First-principles data

crystal; symmetry; method; result
Co2ZrHfH6; Amm2, #38; r2SCAN meta-GGA; "electrons per atom (filled shells, Hf 5d) 3.1; band centre from the Fermi level (filled shells, Hf 5d) -4.30 eV; electrons per atom (filled shells, Zr 4d) 3.1; band centre from the Fermi level (filled shells, Zr 4d) -4.00 eV; electrons per atom (filled shells, Co 3d) 7.9; band centre from the Fermi level (filled shells, Co 3d) -2.57 eV"
K5LiGe2O7; P21/c; r2SCAN meta-GGA; "electrons per atom (filled shells, O 2p) 5.2; band centre from the valence band top (filled shells, O 2p) -1.30 eV"
magnesium orthoborate; R-3c, #167; r2SCAN meta-GGA; "electrons per atom (filled shells, B 2p) 1.0; band centre from the valence band top (filled shells, B 2p) -4.81 eV; electrons per atom (filled shells, O 2p) 5.2; band centre from the valence band top (filled shells, O 2p) -3.03 eV"
Ti3Te2; I4/mmm, #139; r2SCAN+rVV10; "electrons per atom (filled shells, Ti 3d) 2.9; band centre from the Fermi level (filled shells, Ti 3d) -1.53 eV; electrons per atom (filled shells, Te 5s) 1.8; band centre from the Fermi level (filled shells, Te 5s) -12.07 eV; electrons per atom (filled shells, Te 5p) 4.4; band centre from the Fermi level (filled shells, Te 5p) -3.73 eV"